According to PBEsol, the band of the Ru-O stretch of O bonded to C and Ru (mixed with the skeletal bend at Ru bonded to four O; one mode per cell) at the reacting site after the step O-Ru(C5H5)* + HCOOH → O-Ru(O2CH)* + CpH (earlier: RuCp2 binds at O-H and loses Cp as CpH) on α-cristobalite SiO2(101) with 4.9 single silanols per nm² (1.6 nm² cell) (remark: the product may have lower forms) has a mean bond distance of the stretching bonds of 2.038 Å.